{"formula": "Ta₂Mo₂TiC₅", "sg": "I4/mmm, tetragonal", "xc": "SevenNet-l3i5 (machine-learned potential)", "second-order elastic constant C44 [GPa]": 79.53, "polycrystalline Poisson's ratio ν (Hill average)": 0.316, "polycrystalline longitudinal sound velocity [km/s]": 6.696, "polycrystalline shear wave velocity [km/s]": 3.472, "Debye temperature from elastic constants [K]": 524.3}
{"formula": "GaScO₃", "sg": "R32, rhombohedral", "xc": "SevenNet-0 (machine-learned potential)", "second-order elastic constant C44 [GPa]": 70.80, "polycrystalline Poisson's ratio ν (Hill average)": 0.323, "polycrystalline longitudinal sound velocity [km/s]": 7.710, "polycrystalline shear wave velocity [km/s]": 3.944, "Debye temperature from elastic constants [K]": 591.5}
{"formula": "LaCo₂Si", "sg": "R3̄m, rhombohedral", "xc": "PET-OMat-S (machine-learned potential)", "second-order elastic constant C44 [GPa]": 16.68, "polycrystalline Poisson's ratio ν (Hill average)": 0.323, "polycrystalline longitudinal sound velocity [km/s]": 4.253, "polycrystalline shear wave velocity [km/s]": 2.174, "Debye temperature from elastic constants [K]": 279.7}
{"formula": "CoMg₅O₆", "sg": "P3m1, trigonal", "xc": "CHGNet 0.3.0 (machine-learned potential)", "second-order elastic constant C44 [GPa]": 35.95, "polycrystalline Poisson's ratio ν (Hill average)": 0.356, "polycrystalline longitudinal sound velocity [km/s]": 6.770, "polycrystalline shear wave velocity [km/s]": 3.201, "Debye temperature from elastic constants [K]": 464.5}
{"formula": "SnAlS₂F", "sg": "P4/mmm, tetragonal", "xc": "LDA", "second-order elastic constant C44 [GPa]": 51.62}
{"formula": "SnMoS₄", "sg": "P6̄m2, hexagonal", "xc": "PET-OMat-S+D3(BJ) (machine-learned potential)", "remark": "doubtful: the cell is unstable against strain in DFT", "second-order elastic constant C44 [GPa]": 4.60, "polycrystalline Poisson's ratio ν (Hill average)": 0.305}
{"formula": "Al₄Ga₃As₇", "sg": "R3m, rhombohedral", "xc": "MACE-MPA-0 (machine-learned potential)", "second-order elastic constant C44 [GPa]": 29.94, "polycrystalline Poisson's ratio ν (Hill average)": 0.303, "empirical-model Hv [GPa]": 5.211, "polycrystalline longitudinal sound velocity [km/s]": 5.361, "polycrystalline shear wave velocity [km/s]": 2.849, "Debye temperature from elastic constants [K]": 331.0}
{"formula": "body-centered cubic Ba", "xc": "PBEsol", "second-order elastic constant C44 [GPa]": 11.37, "polycrystalline Poisson's ratio ν (Hill average)": 0.220, "expt.": "C44 = 9.5 GPa (single crystal), Poisson's ratio = 0.28 (bcc, polycrystal, derived from measured elastic moduli)"}
{"formula": "In₂GaN₃", "sg": "P3m1, trigonal", "xc": "PBEsol", "second-order elastic constant C44 [GPa]": 51.83, "polycrystalline Poisson's ratio ν (Hill average)": 0.317, "empirical-model Hv [GPa]": 9.249, "polycrystalline longitudinal sound velocity [km/s]": 5.838, "polycrystalline shear wave velocity [km/s]": 3.024, "Debye temperature from elastic constants [K]": 417.1}
{"formula": "LiMgAlF₆", "sg": "P312, trigonal", "xc": "PET-MAD-S 1.6 (machine-learned potential)", "second-order elastic constant C44 [GPa]": 68.96, "polycrystalline Poisson's ratio ν (Hill average)": 0.235, "polycrystalline longitudinal sound velocity [km/s]": 7.247, "polycrystalline shear wave velocity [km/s]": 4.267, "Debye temperature from elastic constants [K]": 659.1}
{"formula": "Al2NP", "sg": "P3m1", "xc": "PBE", "second-order elastic constant C44 [GPa]": 51.91, "polycrystalline Poisson's ratio ν (Hill average)": 0.282, "empirical-model Hv [GPa]": 8.571, "polycrystalline longitudinal sound velocity [km/s]": 8.329, "polycrystalline shear wave velocity [km/s]": 4.590, "Debye temperature from elastic constants [K]": 614.2}
{"formula": "Cd₂InGaO₅", "sg": "P6₃/mmc, hexagonal", "xc": "SevenNet-l3i5 (machine-learned potential)", "second-order elastic constant C44 [GPa]": 22.75, "polycrystalline Poisson's ratio ν (Hill average)": 0.395, "polycrystalline longitudinal sound velocity [km/s]": 5.146, "polycrystalline shear wave velocity [km/s]": 2.144, "Debye temperature from elastic constants [K]": 298.7}
{"formula": "GaAlSb2", "sg": "R3m", "xc": "PET-OMat-S (machine-learned potential)", "second-order elastic constant C44 [GPa]": 25.92, "polycrystalline Poisson's ratio ν (Hill average)": 0.248, "empirical-model Hv [GPa]": 4.383, "polycrystalline longitudinal sound velocity [km/s]": 4.298, "polycrystalline shear wave velocity [km/s]": 2.489, "Debye temperature from elastic constants [K]": 264.3, "expt.": "Al0.5Ga0.5Sb (alloy, F-43m): Knoop hardness = 335 kgf/mm² (polycrystal)"}
{"formula": "CdHgSTe", "sg": "P4/mmm, tetragonal", "xc": "PET-MAD-S 1.6 (machine-learned potential)", "second-order elastic constant C44 [GPa]": 24.99}
{"formula": "Cd3Hg2S3Se2", "sg": "R3m", "xc": "Stillinger-Weber (force field)", "second-order elastic constant C44 [GPa]": 26.85, "polycrystalline Poisson's ratio ν (Hill average)": 0.282, "polycrystalline longitudinal sound velocity [km/s]": 3.958, "polycrystalline shear wave velocity [km/s]": 2.181, "Debye temperature from elastic constants [K]": 244.0}
{"formula": "PtCoAl₄", "sg": "I422, tetragonal", "xc": "MACE-MPA-0 (machine-learned potential)", "second-order elastic constant C44 [GPa]": 42.84, "polycrystalline Poisson's ratio ν (Hill average)": 0.327}
{"formula": "Sn₂Pb₇Si", "sg": "R3m, rhombohedral", "xc": "MACE-MPA-0 (machine-learned potential)", "second-order elastic constant C44 [GPa]": 6.06, "polycrystalline Poisson's ratio ν (Hill average)": 0.389, "polycrystalline longitudinal sound velocity [km/s]": 2.318, "polycrystalline shear wave velocity [km/s]": 0.987, "Debye temperature from elastic constants [K]": 98.47}
{"formula": "Na₃As", "sg": "P6₃/mmc, hexagonal", "xc": "PET-OMat-S (machine-learned potential)", "second-order elastic constant C44 [GPa]": 8.78, "polycrystalline Poisson's ratio ν (Hill average)": 0.252, "polycrystalline longitudinal sound velocity [km/s]": 3.994, "polycrystalline shear wave velocity [km/s]": 2.301, "Debye temperature from elastic constants [K]": 258.4}
{"formula": "rock salt LuS", "xc": "PBE", "second-order elastic constant C44 [GPa]": 18.27, "polycrystalline Poisson's ratio ν (Hill average)": 0.319, "polycrystalline longitudinal sound velocity [km/s]": 4.259, "polycrystalline shear wave velocity [km/s]": 2.197, "Debye temperature from elastic constants [K]": 272.0}
{"formula": "HgZnSTe", "sg": "R3m", "xc": "MACE-MPA-0 (machine-learned potential)", "second-order elastic constant C44 [GPa]": 12.05, "polycrystalline Poisson's ratio ν (Hill average)": 0.355, "polycrystalline longitudinal sound velocity [km/s]": 2.925, "polycrystalline shear wave velocity [km/s]": 1.389, "Debye temperature from elastic constants [K]": 152.7}
{"formula": "In2AlAs3", "sg": "P3m1", "case": "on the lattice of In2AlSb3", "xc": "SevenNet-l3i5+D3(BJ) (machine-learned potential)", "second-order elastic constant C44 [GPa]": 19.38, "polycrystalline Poisson's ratio ν (Hill average)": 0.099, "polycrystalline longitudinal sound velocity [km/s]": 3.447, "polycrystalline shear wave velocity [km/s]": 2.300, "Debye temperature from elastic constants [K]": 233.5}
{"formula": "ZnCo₆P₄", "sg": "P6̄m2, hexagonal", "xc": "PET-OMat-S (machine-learned potential)", "second-order elastic constant C44 [GPa]": 74.99, "polycrystalline Poisson's ratio ν (Hill average)": 0.319, "polycrystalline longitudinal sound velocity [km/s]": 6.545, "polycrystalline shear wave velocity [km/s]": 3.374, "Debye temperature from elastic constants [K]": 501.7}
{"formula": "fluorite-type PtAl₂", "xc": "PBE", "second-order elastic constant C44 [GPa]": 41.49}
{"formula": "InGaO₃", "sg": "R3c, rhombohedral", "xc": "MACE-MPA-0 (machine-learned potential)", "second-order elastic constant C44 [GPa]": 64.38, "polycrystalline Poisson's ratio ν (Hill average)": 0.308, "polycrystalline longitudinal sound velocity [km/s]": 6.180, "polycrystalline shear wave velocity [km/s]": 3.257, "Debye temperature from elastic constants [K]": 481.3}